formula; symmetry; system; method; result
Pb4GeSn3; Amm2; -2.4% biaxial strain in the (010) plane, other dimensions held; LDA; "N(E) within ~0.2 eV of EF 0.148 states/eV per atom; E(ε) − E(0) 12.55 meV per atom; mean in-plane stress σ∥ (positive = tensile) -2.454 GPa"
Ti2VMoN2; Imm2; [001] axis strained uniaxially by -2%; HISS+SOC; N(E) within ~0.2 eV of EF 0.378 states/eV per atom
HfCu2; P6/mmm; -; PBEsol; "N(E) within ~0.2 eV of EF 0.478 states/eV per atom; ⟨vF⟩ 4.549 10⁵ m/s; intraband plasma frequency ωp (isotropic average) 4.555 eV; Drude ħω_p (ab-plane component) 4.318 eV; ωp ∥ c 4.995 eV; ⟨ρλ⟩ (orientational average) 13.23 10⁻¹⁶ Ω m²"
WTaSi2; P-6m2; constrained to the WMoSi2 lattice; PBEsol; "N(E) within ~0.2 eV of EF 0.524 states/eV per atom; ⟨vF⟩ 4.759 10⁵ m/s; intraband plasma frequency ωp (isotropic average) 5.087 eV; Drude ħω_p (ab-plane component) 4.909 eV; ωp ∥ c 5.427 eV; ⟨ρλ⟩ (orientational average) 10.23 10⁻¹⁶ Ω m²"